Simulation summary

Within HISS + transition-state theory with r2SCAN prefactors, vacant O site in amorphous InGaZnO$_4$ (3 K/ps quench) (168-atom supercell, sample 4) (remark: a learned potential made the glass; not checked against measurements) is found to have a log10 of the defect diffusion coefficient in cm²/s for charge state +2 at 100 °C of -29.3, a log10 of the defect diffusion coefficient in cm²/s for charge state +2 at 200 °C of -23.2, a log10 of the defect diffusion coefficient in cm²/s for charge state +2 at 300 °C of -19.2 and a log10 of the defect diffusion coefficient in cm²/s for charge state +2 at 400 °C of -16.5.
dissociative electron capture by Te(NH$_2$)$_2$ in the gas phase giving Te(NH$_2$) + NH$_2$⁻ was studied in ωB97M-V//ωB97X-D3(BJ) (remark: not checked against measurements), where its thermodynamic energy threshold E$_{thr}$ at 0 K equals 1.62 eV.
Within r2SCAN+rVV10, the reaction SnCl4 → SnCl3* + Cl* (opening one of the surface's Si-O bonds) on dried amorphous SiO2, with strained, exposed Si and 1.4 free OH per nm² (1.45 nm² cell) (remark: an unconfirmed saddle; one patch of a glass that a learned potential made; the slab has a lower form) is found to have a Sn–O separation at the saddle point for the bond that forms of 2.49 Å, a Cl–Si separation at the saddle point for the bond that forms of 2.90 Å, a d$_{TS}$(Sn–Cl) of the bond cleaved in the reaction of 2.33 Å, a d$_{TS}$(O–Si) of the bond cleaved in the reaction of 1.89 Å and a lower bound for the imaginary normal-mode frequency of the first-order saddle point of 25 cm⁻¹.
The reaction H2 → H* + H* on bare WC(0001), ending in W (lateral cell area: 0.88 nm²) was studied in r2SCAN+rVV10, where its interatomic H–H distance at the TS for a bond that breaks equals 1.17 Å, its lower bound for the imaginary normal-mode frequency of the first-order saddle point equals 940 cm⁻¹ and its zero-point energy of the transition state less that of the separated reactants equals 0.02 eV.
Within one-shot HSE06 on r2SCAN+rVV10 orbitals and geometries, a self-standing CeO$_2$(100) film of 6 cationic layers derived from the bulk Fm-3m fluorite structure (H$_2$O adsorbed on both faces, 1 per 29 Å² on each) (remark: not checked against measurements; sensitive to the arrangement of H; the k-mesh can miss a band edge) is found to have a VBM depth below the mean vacuum level of the two faces of 7.15 eV.
Si–N bond cleavage by HF at Si(OH)$_2$-NH in the Si(OH)$_2$NH(SiH$_2$NH) ring (silicon nitride cluster model) in aqueous solution (explicit solvation by 3 extra waters, 1 molar etchant, direct channel, not via an adduct) was studied in DLPNO-CCSD(T)/CBS//B3LYP-D4 plus ωB97M-V/SMD solvation (remark: this method missed its lab check; ωB97M-V's Si-N barriers are far below those from measured etch rates), where its Δ‡G at 25 °C (greatest increase from the reactants or any preceding local minimum, counting those off the path) equals 56.9 kJ/mol and its lg(k/s⁻¹) per bond from Eyring theory at 25 °C and c(etchant) = 1 mol/L equals 2.8.
Within r2SCAN+rVV10, an isolated slab with 6 metal-atom layers built from bulk P21/c HfO$_2$ in the (010) orientation (1×2 lateral cell, bare surfaces) (remark: not checked against measurements) is found to have a magnitude of the lateral cation–anion polar displacement at the film's mid-thickness of 0.056 Å and a size of the out-of-plane polar shift between the cation and anion sublattices in the middle of the film of 0.000 Å.
Within r2SCAN+rVV10, free-standing 2H-MoTe$_2$ monolayer with Ni at the Te site (remark: not checked against measurements) is found to have a formation energy when neutral (from fcc Ni and solid Te) of 3.04 eV.
Within harmonic transition-state theory on rev-vdW-DF2, the F-transfer step from adsorbed SiF$_3$CH$_3$ to the Ru(0001) surface, SiF$_3$CH$_3$* → SiF$_2$CH$_3$* + F* (remark: this method missed its lab check on barriers; DFT didn't follow the whole path) is found to have a log10(k$_f$/s⁻¹) at 200 °C of 7.0, a log10(k$_f$/s⁻¹) at 300 °C of 7.7, a log10(k$_f$/s⁻¹) at 400 °C of 8.2, a log10(k$_{rev}$/s⁻¹) at 300 °C, per site at unit coverages of 10.3 and a log10 of the reaction probability per gas-surface collision at 300 °C of -5.3.
the gas-phase abstraction MoOF4 + CH3 → MoOF3 + CH3F was studied in r2SCAN-D4//ωB97X-D3(BJ) (remark: the same calculation in ωB97M-V missed its lab check on transition metals' reaction enthalpies), where its Δ$_r$H(298 K) equals 26.1 kJ/mol.
a single gas-phase pair of neutral Ca and Rh atoms (rhodium projectile, calcium target at rest, energies in the laboratory system, classical scattering by the repulsive branch of the lowest state identified) was studied in scalar-relativistic r2SCAN (remark: not checked against measurements), where its nuclear stopping power per unit atomic number density at 357 eV equals 538 eV Å², its nuclear stopping power per unit atomic number density at 1070 eV equals 1030 eV Å², its nuclear stopping power per unit atomic number density at 3568 eV equals 1920 eV Å² and its nuclear stopping power per unit atomic number density at 10703 eV equals 2870 eV Å².
One NH3 molecule in hydrogenated amorphous carbon (a-C:H) with 36% H (modelled as C96H54) was studied in transition-state theory on PBE0-D3(BJ) on r2SCAN+rVV10 geometries (remark: not checked against measurements; the glass is a bond-switching model; for the intact gas, which may also react with the glass; uncertain by an order of magnitude or more; a real film may be far more permeable), where its log10 of the permeation coefficient in mol/(m·s·Pa) (low-pressure limit, 200 °C, median of 5 cells) equals -32.6 and its log10 of the permeation coefficient in mol/(m·s·Pa) (low-pressure limit, 400 °C, median of 5 cells) equals -27.4.
Within optB88-vdW//rev-vdW-DF2, the bond-breaking step MoOI$_3$* → MoOI$_2$* + I* on oxygen-precovered molybdenum (110), 8.0 O nm⁻² (simulation cell of 1.12 nm² in the surface plane) (remark: the same calculation in rev-vdW-DF2 missed its lab check on clean surfaces' barriers; the barrier may be too high, as the path starts above the reactants' lowest state; the saddle has no imaginary mode on a rigid slab; the layer rearranges into a higher form than its reference, and a lower one may exist) is found to have a change in transition-state energy from the clean surface, with both energies relative to the gas of 2.78 eV.
the reaction SiCl$_2$(NCO)(g) → SiCl$_2$(g) + NCO(g) was studied in CCSD(T)//ωB97X-D3(BJ) (remark: not checked against measurements), where its bond strength (BDE, 0 K) equals 3.13 eV.
Sc,P-codoped polar orthorhombic HfO$_2$ (Pca2₁) with 9.38% Sc and 9.38% P on the cation sites (cell and ions relaxed to zero stress, single Hf$_{26}$Sc$_3$P$_3$O$_{64}$ SQS cell) was studied in DFT (LDA) (remark: not checked against measurements), where its lattice constant a equals 5.201 Å, its cell length b equals 4.957 Å and its lattice parameter c equals 5.008 Å.
The Ge$_{Si}$–Vac$_{N}$ pair in beta-trisilicon tetranitride (3-fold Si-coordinated N site, mean distance 1.73 Å, total magnetic moment 0 μB for q = +1 and 1 μB for q = 0, metastable configuration for q = +1) was studied in DD-r2SCAN + one-dimensional multiphonon theory with HSE06 coupling (remark: such values missed their lab check badly, and real capture can be far faster), where its σ$_p$(T = 300 K) for direct multiphonon capture of a hole at a defect of charge 0 equals 8.3e-24 cm².
Within rev-vdW-DF2//r2SCAN+rVV10, an inhibitor layer of FC6H4NH2 (bound by FC6H4NH2 + OH* → C6H5NF* + H2O) on non-crystalline Al$_2$O$_3$ with 7.2 surface OH groups per square nanometer (lateral cell area: 1.11 nm²) (remark: r2SCAN+rVV10 missed its lab check on layers' densities and losses; one patch of a glass that a learned potential made; the slab has a lower form) is found to have a stepwise reaction energy per added molecule for a coverage increase from 0 to 0.9 molecules/nm² of 0.06 eV, a stepwise reaction energy per added molecule for a coverage increase from 0.9 to 1.8 molecules/nm² of 0.04 eV and a stepwise reaction energy per added molecule for a coverage increase from 1.8 to 2.7 molecules/nm² of 0.21 eV.
Within DFT (r2SCAN), an O atom (bonded to 3 In and 1 Zn; 3.15 Å from the defect) at an O vacancy (charge 0; the missing O was bonded to 3 In and 1 Zn; nearest metals Zn at 1.8 Å, In at 2.0 Å, In at 2.5 Å, In at 2.7 Å and Zn at 2.8 Å) in amorphous oxide of In and Zn in the atomic ratio 1:1 (remark: not checked against measurements; a learned potential made the glass; with the core hole its sign may differ) is found to have an O 1s binding energy shift in the initial-state approximation, relative to the O mean in the pristine film of 0.14 eV and an initial-state oxygen 1s core-electron binding energy minus that of the same atom without the defect of 0.02 eV.
Within HSE06 on r2SCAN geometries, a Zn atom (bonded to 4 O at 1.92 to 2.07 Å) in amorphous In-Ga-Zn-O (In:Ga:Zn = 4:2:3) (pristine structure from quench run 5) (remark: such values missed their lab check; a learned potential made the glass) is found to have a ⁶⁷Zn quadrupolar coupling constant C_Q of -25.5 MHz.
Within a mean-field microkinetic model on RPBE//rev-vdW-DF2 (worse than guessing on published processes), thermal ALD of RhAl on Al/Rh-terminated RhAl(110) from Rh(CH2CHCH2)(CO)2, then AlCl3, then H2 (doses: 10 Pa for 2 s then 100 Pa for 10 s then 100 Pa for 10 s, with 5 s purges) (remark: this model missed its lab check; the model has no sink for the precursor's carbon, so any that stays limits growth; self-limited growth, off the film's composition, with solid C favoured) is found to have a net growth per cycle (GPC) of Al at 200 °C of 0.15 atoms/nm² and a net growth per cycle (GPC) of Rh at 200 °C of 0.93 atoms/nm².
Within transition-state theory on r2SCAN+rVV10, the reaction [C4H9S]* + Ru(tmm)(CO)3 → [C4H9S]Ru(tmm)(CO)2* + CO (Ru(tmm)(CO)3 = tricarbonyl(trimethylenemethane)ruthenium) at a full inhibitor layer of butanethiol (bound by BuSH + OH* → C4H9S* + H2O; 2.7 per nm²), less one molecule per cell, on non-crystalline TiO$_2$ with 4.1 surface OH groups per square nanometer (supercell area 1.46 nm², p$_{gas}$ = 10 Pa) (remark: not checked against measurements; from a constrained structure, not a true saddle; one patch of a glass that a learned potential made; with estimated vibrations) is found to have a common logarithm of the net per-site reaction rate in s⁻¹ at 150 °C, competition from other reactions ignored of -5.0, a common logarithm of the net per-site reaction rate in s⁻¹ at 250 °C, competition from other reactions ignored of -4.1 and a common logarithm of the net per-site reaction rate in s⁻¹ at 350 °C, competition from other reactions ignored of -3.5.
gaseous WClBr⁺ (quartet, cation of: bromochlorotungsten) was studied in ωB97X-D3(BJ), where its mode 1 harmonic frequency (3 modes sorted low to high) equals 59 cm⁻¹, its mode 2 harmonic frequency (3 modes sorted low to high) equals 328 cm⁻¹ and its mode 3 harmonic frequency (3 modes sorted low to high) equals 477 cm⁻¹.
Within r2SCAN+rVV10, the reaction HfCl4 → HfCl3* + Cl* at a full inhibitor layer of butanal (bound by butanal → C4H7O* + ½ H2; 5.6 per nm²) on bare TiN(100) (1.78 nm² cell) (remark: an unconfirmed saddle; other bonds change too) is found to have a reacting Hf-Cl distance at the transition state of 3.52 Å, a reacting Hf-Ti distance at the transition state of 4.03 Å and a reacting Cl-Ti distance at the transition state of 2.74 Å.
Rh$_{Si}$ in 3C-carborundum in F$\bar{4}$3m (defects of charge +1 at 1 × 10²⁰ cm⁻³, no scattering by free electrons or holes) was studied in r2SCAN + T-matrix and Boltzmann transport (remark: this method missed its lab check on dopants that give free carriers), where its average mass-only phonon-defect scattering rate at 2 THz equals 0.58 ns⁻¹, its average mass-only phonon-defect scattering rate at 3 THz equals 4.3 ns⁻¹, its average mass-only phonon-defect scattering rate at 4 THz equals 26 ns⁻¹, its average mass-only phonon-defect scattering rate at 6 THz equals 350 ns⁻¹, its average mass-only phonon-defect scattering rate at 8 THz equals 91 ns⁻¹ and its average mass-only phonon-defect scattering rate at 12 THz equals 57 ns⁻¹.
The reaction Al-N + H2O → Al-OH + H-N of one molecule with one Al-N bond in AlN in the amorphous state (at one 1.83 Å bond picked as typical, with the attacked Al bonded to 4 N, and the leaving N to 4 Al at angles of 104°, 108° and 114° to the bond, in the product) was studied in r2SCAN+rVV10 (remark: a learned potential made the glass; other bonds change too; the molecule falls apart with no barrier; the attacked bond doesn't fully break), where its distance between the attacked Al and the leaving N equals 1.87 Å, its d(Al–O) between the attacked atom and the O from the molecule equals 1.77 Å, its r(O_mol···H_transferred) equals 2.34 Å and its distance between the leaving-group nitrogen and the transferring hydrogen equals 1.02 Å.
wurtzite AlN with Gd on 33.3% of the cation sites ((0001) film at +1% biaxial strain, one quasi-random Al32Gd16N48 cell, single domain) was studied in DFT (LDA) (remark: not checked against measurements), where its piezoelectric coefficient e$_{33}$ equals 2.21 C m⁻², its piezoelectric coefficient e$_{31}$ equals -0.76 C m⁻², its piezoelectric coefficient e$_{15}$ equals -0.39 C m⁻² and its thin-film piezoelectric stress constant e31,f (clamped) equals -1.97 C m⁻².
the CH$_3$CO/Rh(111) adsorption system was studied in r2SCAN+rVV10//rev-vdW-DF2 (remark: the same calculation in rev-vdW-DF2 missed its lab check; the slab's lower magnetic state isn't used), where its ΔE$_{form}$ with CH$_4$, H$_2$O and H$_2$ gases as the energy reference equals 1.54 eV.
The etch step (*Si)2(*SiI)SiI + I2(g) → (*Si)(*SiI)SiI2 + *SiI (I2 breaking the Si-Si back bond) on I/Si(100)-(2×1) with I-Si-Si-I dimers (periodic slab with a lateral area of 1.18 nm²) was studied in r2SCAN+rVV10 (remark: a ligand bridges two atoms, which the equation doesn't show; includes the strain of a crowded layer), where its length of the new Si-I bond in the product (shorter of two) equals 2.50 Å and its length of the new Si-I bond in the product (longer of two) equals 2.71 Å.
Within B2GP-PLYP-D3(BJ)//ωB97X-D3(BJ), gas-phase dissociative attachment (e + Ge(SH) → SH + Ge⁻) (remark: not checked against measurements) is found to have a thermodynamic energy threshold E$_{thr}$ at 0 K of 2.16 eV.
Within rev-vdW-DF2, the reaction HiPr-amd* → iPr-amd* + H* on Co/Si-terminated CoSi(100) (HiPr-amd: N,N'-diisopropylacetamidine, iPr-amd: N,N'-diisopropylacetamidinate) (remark: this method missed its lab check) is found to have an activation energy from the adsorbed reactant of 0.63 eV and an apparent activation energy relative to the gas-phase reactant of -1.31 eV.
Within a collision-limit estimate on r2SCAN-D4//PBE0-D3(BJ), the gas-phase reaction [InH2(NEt2)]2 → 2 InH2(NEt2) (remark: not checked against measurements) is found to have a common logarithm of an upper bound on the high-pressure-limit rate constant in s⁻¹ at 200 °C of -0.7, a common logarithm of an upper bound on the high-pressure-limit rate constant in s⁻¹ at 300 °C of 3.1 and a common logarithm of an upper bound on the high-pressure-limit rate constant in s⁻¹ at 400 °C of 5.7.
Within PBEsol on rescaled r2SCAN geometries, a free-standing 0.61 nm thick (111) film of CoSi$_2$ (cobalt disilicide) in Fm$\bar{3}$m (conduction along [1$\bar{2}$1] at 300 K, slab of 6 atomic layers cleaved to leave Si 0.77 Å above the underlying Co plane on each face, ordered array of 8.2 Cl adatoms per nm² on the upper face) (remark: not checked against measurements) is found to have a width-normalized ballistic conductance of 4.22 G₀/nm, a ballistic conductance per unit cross-sectional area of 0.533 ×10¹⁵ S/m², a ballistic conductance per unit area normalised by its bulk value of 0.650, a σ/σ$_{bulk}$ in the constant relaxation time approximation with τ = τ$_{bulk}$ of 0.657 and a fraction of the adsorbate-free film's ballistic conductance along the same lattice direction of 0.517.